{"compound": "Y₅Ir₂", "space_group": "C2/c, monoclinic", "method": "RPBE", "remark": "−1.65 eV on another face", "adsorption energy of N by RPBE [eV]": -2.28}
{"compound": "LaMg11Ni", "space_group": "C2/m", "method": "DFT (r2SCAN)", "formation energy [eV/atom]": -0.1}
{"compound": "MgHgSe₂", "space_group": "Pmn2₁, orthorhombic", "system": "(010) slab", "method": "DFT (r2SCAN)", "ionization energy [eV]": 6.0}
{"compound": "Li2BaAs", "space_group": "Pmmn", "method": "r2SCAN+rVV10", "bulk modulus [GPa]": 31}
{"compound": "VP₄ (vanadium tetraphosphide)", "space_group": "C2/c, monoclinic", "method": "DFT (r2SCAN)", "volume [Å³/atom]": 17}
{"compound": "Ca₈CoSi₈F₄₈", "space_group": "P1, triclinic", "method": "DFT (r2SCAN)", "largest atomic moment [μB]": 2.32, "magnetisation [T]": 0.04}
{"compound": "Mn₂Pd₃", "space_group": "I4/mmm, tetragonal", "system": "(105) slab", "method": "RPBE", "adsorption energy of CO by RPBE [eV]": -0.91, "adsorption energy of COOH by RPBE [eV]": -0.37, "adsorption energy of CO less that of COOH by RPBE [eV]": -0.54}
{"compound": "Ti4CN3", "space_group": "R-3m", "method": "DFT (r2SCAN)", "formation energy [eV/atom]": -1.7}
{"compound": "SrLa₇Cu₄Sn₄O₂₄", "space_group": "Pm, monoclinic", "system": "(10-1) slab", "method": "DFT (r2SCAN)", "surface energy [J/m2]": 1.1}
{"compound": "Sm₈Pd₇TlSb₁₆", "space_group": "I-4m2, tetragonal", "method": "DFT (PBEsol)", "volume [Å³/atom]": 23}
{"compound": "TiAuAl₂", "space_group": "P4/mmm, tetragonal", "system": "(212) slab", "method": "r2SCAN+rVV10", "surface energy [J/m2]": 2.0}
{"compound": "KLiO", "space_group": "Cmce, orthorhombic", "method": "the study of doping limits (r2SCAN, against HSE06's band edges)", "n-type doping limit below the conduction-band bottom [eV]": 0.74, "p-type doping limit above the valence-band top [eV]": -0.13}